First-principles data

Q: What does vdW-DF3-opt1 give for the (110) surface of AuCuSi (F-43m) (4.0 Å film)?
A: The surface energy is 1.05 J/m².

Q: What does r2SCAN+SOC give for Ba₅RhAu₂ (010) (Pbam) (13.4 Å thick layer) (remark: doubtful: it includes the strain energy of another functional's geometry)?
A: The surface energy is 0.26 J/m².

Q: What does r2SCAN+rVV10 give for Cd₂SeTe (100) (Pmn2₁) (6.7 Å thick layer) (remark: doubtful: it includes the strain energy of another functional's geometry)?
A: The surface energy is 0.42 J/m².

Q: What does PBEsol give for CaAu₂Zn₅ (010) (Immm) (11.1 Å thick layer)?
A: The surface energy is 1.01 J/m².

Q: What does PBEsol give for MoCr₄ (100) (I4/m) (12.9 Å thick layer)?
A: The surface energy is 3.50 J/m².

Task: estimate the r²SCAN result for VMn₅Ga₄ (110) (P4/mmm) (6.0 Å thick layer) (remark: doubtful: it includes the strain energy of another functional's geometry).
Answer: surface energy 1.12 J/m²

Task: estimate the r²SCAN result for the (10-11) surface of hcp Ag (P63/mmc) (10.9 Å film).
Answer: surface energy 0.96 J/m²
Experimentally, Ag (Fm-3m) has a mean surface energy of 1.14 J/m².

Q: What does HSE06 give for Fe₂AlB₂ (100) (P4/mbm) (8.3 Å thick layer) (remark: doubtful: it includes the strain energy of another functional's geometry)?
A: The surface energy is 2.81 J/m².

Task: estimate the r²SCAN result for BaCuGa₂ (001) (Cmcm) (3.5 Å thick layer).
Answer: surface energy 0.98 J/m²

Task: estimate the MACE-MPA-0 (machine-learned potential) result for FeSb₂ (010) (Pnnm) (16.1 Å thick layer).
Answer: surface energy 0.88 J/m²

Q: What does HSE06 give for the (110) surface of Co5InAl4 (P4/mmm) (8.0 Å film) (remark: doubtful: it includes the strain energy of another functional's geometry)?
A: The surface energy is 2.22 J/m².

Task: estimate the MACE-MPA-0 (machine-learned potential) result for Mg₃ZnIn₂ (110) (P4/mmm) (6.7 Å thick layer).
Answer: surface energy 0.56 J/m²